First-principles data

With r2SCAN, we obtain for Cu2 Li1 Si1 (Fm-3m, No. 225) an elastic stiffness constant C11 of 155 GPa, an elastic stiffness constant C12 of 98.2 GPa and an elastic stiffness constant C44 of 107 GPa.
Calculations on Ga3 In2 (R-3m, No. 166) with r2SCAN yield an elastic stiffness constant C11 of 58.6 GPa, an elastic stiffness constant C12 of 44.0 GPa, an elastic stiffness constant C13 of 45.9 GPa, an elastic stiffness constant C33 of 52.1 GPa, an elastic stiffness constant C44 of 1.8 GPa and an elastic stiffness constant C14 of 1.0 GPa.
With r2SCAN, we obtain for Cd1 Cu2 S3 Si1 Te1 (Cm, No. 8) an elastic stiffness constant C46 of -1.6 GPa.
Calculations on Cs1 Mn1 Se3 Sm1 (Cmcm, No. 63) with r2SCAN+rVV10 yield an elastic stiffness constant C44 of 8.4 GPa, an elastic stiffness constant C55 of 24.0 GPa and an elastic stiffness constant C66 of 16.9 GPa.